Simulation summary

We ran HSE06 on the (010) surface of Ba2HfOS3 (space group Immm) (5.0 Å film) and found that its calculated electronic band gap is 3.63 eV.